Calculated properties

zinc-blende GaAs in F-43m, As on Ga's site next to O on As's site, charge -1 by r2SCAN (remark: such values missed their lab check; one k-point can split like atoms by about 0.3 eV) → defect-induced change in the 3d binding energy of one arsenic atom 1.4 Å from the center of the defect (initial-state model, relative to the perfect crystal) 0.32 eV, initial-state ΔE$_B$(As 3d), defective minus perfect crystal, for a single atom 3.5 Å from the defect centre (lower signed value of 2 site types there) -0.78 eV, mean As 3d BE shift vs. defect-free bulk in the initial-state approximation (2 atoms 3.5 Å from the defect centre, higher-valued of 2 groups at this distance) 0.10 eV, defect-induced change in the 3d binding energy of one arsenic atom 3.8 Å from the center of the defect (initial-state model, relative to the perfect crystal) -0.14 eV, initial-state As 3d BE shift vs. the perfect crystal (avg. of 2 atoms, 4.0 Å from defect center) -0.24 eV, initial-state As 3d BE shift vs. the perfect crystal (avg. of 2 atoms, 4.1 Å from defect center) -0.36 eV
amorphous indium gallium zinc oxide with an atomic ratio of In:Ga:Zn = 5:1:6, Zn atom (bonded to 4 O; 2.47 Å from the defect) at interstitial H (charge +1; as a hydroxyl; nearest metals Zn at 2.5 Å, Zn at 2.5 Å, Zn at 2.5 Å, Zn at 2.6 Å and Zn at 2.8 Å) by HSE06 on r2SCAN geometries (remark: such values missed their lab check; a learned potential made the glass; includes a lasting rearrangement of the glass) → C_Q(⁶⁷Zn) 18.6 MHz
prereaction complex for gas-phase formation of WO(OH)4 and HF from WO(OH)3F and H2O by protonolysis, total electron spin 0 by r2SCAN-D4//ωB97X-D3(BJ) (remark: not checked against measurements) → H − H(separated reactants) at 298 K -48.8 kJ mol⁻¹
Cu in Fm-3m, Co-H pair (Co on Cu's site and interstitial H), 108-site supercell, 1.82 Å apart, sharing 4 host neighbours, H beside 5 Cu by r2SCAN → minimum H-Cu distance 1.83 Å
amorphous In-Ga-Zn oxide (In:Ga:Zn = 2:1:1), O atom (bonded to 2 In and 2 Ga; 2.57 Å from the defect) at an O vacancy with one H 2.1 Å away (charge -1; as H on metal; the missing O was bonded to 2 Ga and 1 Zn; the metals nearest to the vacant site are Ga at 1.6 Å, Zn at 1.9 Å, Ga at 1.9 Å, Ga at 2.7 Å and Zn at 3.4 Å) by HSE06 on r2SCAN geometries (remark: such values missed their lab check; a learned potential made the glass; it may ionize in a larger cell; metals trap two of the electrons, and in HSE06 such forms are almost never as stable as charge +1) → ¹⁷O NMR quadrupolar coupling parameter C_Q -2.40 MHz
wurtzite AlN in P6$_3$mc, hafnium replacing aluminum next to a nitrogen self-interstitial, charge 0, atom: Al with 5 N at 1.90 to 1.93 Å, 1.9 Å from the defect by r2SCAN ΔSCF (remark: such values missed their lab check, which had only other elements) → Al 2p core-level binding energy shift from the defect-free crystal -0.18 eV, initial-state component of the aluminum 2p XPS chemical shift, referenced to the defect-free host -0.14 eV, final-state contribution to the Al 2p core-level shift relative to the perfect crystal -0.04 eV
AlSb:Be (F-43m, N_Be = 2.7×10²⁰ cm⁻³, 1.56% of Al sites), periodically arranged neutral impurities, cell dimensions from r2SCAN+rVV10 for the undoped crystal, no spin-orbit interaction by TASK on r2SCAN geometries (remark: not checked against measurements) → E$_V$ − E$_F$ 0.114 eV, conduction band minimum relative to the Fermi level 2.176 eV
amorphous SiO2 with 4.1 OH per nm², band of the O-H stretch of hydrogen-bonded OH bonded to Hf and Si (one mode per cell) at the reacting site before the step O-H* + O-Hf(OH)3* → (O)2Hf(OH)2* + H2O (earlier: HfCl4 binds at O-H and loses Cl as HCl, then H2O replaces the grafted group's Cl with OH, releasing HCl (three times)), 1.5 nm² cell by PBEsol (remark: such values missed their lab check in r2SCAN+rVV10; one small patch, and a learned potential made the glass) → harmonic frequency 3289 cm-1
SiH$_2$Cl adsorbate on a tetragonal WSi$_2$(112) slab with Si termination and a pre-existing F adlayer of 12.1 atoms nm⁻², supercell area of 1.24 nm² by rev-vdW-DF2 (remark: the surface itself rearranges; the layer rearranges into a higher form than its reference, and a lower one may exist; the layer has a lower arrangement that the search missed; the search may have missed a lower arrangement of the layer; may include a further rebuilding of the surface) → shortest bond between an Si atom of the adsorbate and an Si atom of the surface 2.38 Å, Si–H bond distance in the adsorbate 1.49 Å, Si–Cl bond distance in the adsorbate 2.09 Å
ordered Hf$_{0.5}$Zr$_{0.5}$O$_2$ in Pc, lanthanum replacing hafnium next to silicon replacing hafnium, polar orthorhombic phase, Hf and Zr in alternate (001) planes, charge 0, spin 1/2, about C1 symmetry, nucleus: Si with 4 O at 1.66 to 1.69 Å, part of the defect, 3.0 Å from the atom with the most spin by HSE06 (remark: a lower, rearranged state exists; the isotropic part lacks core polarization) → ²⁹Si principal hyperfine coupling constant (smallest in magnitude) 11.5 MHz, intermediate-magnitude principal value of the ²⁹Si hyperfine tensor 12.4 MHz, largest-magnitude principal component of A(²⁹Si) 13.0 MHz
a parallel bilayer of GaSe-type AlSe on PtSe2 in AbC AbbA stacking, sites lettered from the bottom, anions in capitals, strained to a common lattice by optB86b-vdW (remark: not checked against measurements) → electrostatic potential difference (vacuum above minus vacuum below) 271.0 mV, frequency of the shearing vibration between rigid layers 16.3 cm-1, interlayer breathing mode of rigid layers 25.7 cm-1
gaseous SiEt(NMe2)3, name: tris(dimethylamino)(ethyl)silane by binary-encounter-Bethe (BEB) theory on G0W0 levels//ωB97X-D3(BJ) (remark: not checked against measurements) → electron kinetic energy at the ionisation cross-section peak (E$_{peak}$) 72 eV
amorphous indium gallium zinc oxide with an atomic ratio of In:Ga:Zn = 1:1:2, Ga atom (bonded to 4 O; 3.08 Å from the defect) at interstitial H (charge +1; as a hydroxyl; nearest metals In at 2.7 Å, In at 2.8 Å, Zn at 2.9 Å, Zn at 2.9 Å and Ga at 3.1 Å) by LAK on r2SCAN geometries (remark: such values missed their lab check; a learned potential made the glass) → ⁷¹Ga quadrupolar coupling constant C_Q -12.6 MHz
SiH$_3$Cl* → SiH$_3$* + Cl* over Si-terminated TaSi$_2$(10$\bar{1}$2) in the presence of 7.9 CH$_3$ per nm², supercell area of 1.53 nm² by harmonic transition-state theory on rev-vdW-DF2 (remark: this method missed its lab check on clean surfaces' barriers; the layer has a lower arrangement that the search missed; the barrier may be far too high, as the path may not begin at the reactant's lowest pose; the saddle has no imaginary mode on a rigid slab; the surface itself rearranges; further bonds break past the saddle) → log₁₀ of the reaction probability per gas-surface collision at 300 °C, without blocking by the layer -9.3
amorphous indium gallium zinc oxide with an atomic ratio of In:Ga:Zn = 3:1:1, O atom (bonded to 2 In and 2 Ga; 3.38 Å from the defect) at an O vacancy with one H 3.6 Å away (charge -1; as H on metal; the missing O was bonded to 3 In; the metals nearest to the vacant site are Ga at 1.7 Å, In at 1.7 Å, In at 2.3 Å, In at 3.1 Å and In at 3.1 Å) by r2SCAN (remark: not checked against measurements; a learned potential made the glass; it may ionize in a larger cell; metals trap two of the electrons, and in HSE06 such forms are almost never as stable as charge +1; without the cell's charged background, about 0.2 eV higher per unit of positive charge; with the core hole its sign may differ) → initial-state O 1s core-level shift (CLS) from the mean O binding energy in the defect-free film 0.30 eV, ΔE$_B$(O 1s, initial state) with respect to the same site in the defect-free cell 0.04 eV
β-Si3N4 in P63/m, C on Si's site next to Ge on Si's site, net spin 1 μB at charge -1 and 0 μB at charge -2 by HISS (remark: from an extrapolated curve; such barriers missed their lab check, and real ones can be far lower) → classical thermal barrier for hole capture from the 1D configuration-coordinate model, starting charge state -2 1.85 eV